- PbSiC2 (space group P3m1), biaxial ε_∥ = -2%, (0001) plane: HSE06@PBE calculated band-gap energy 1.22 eV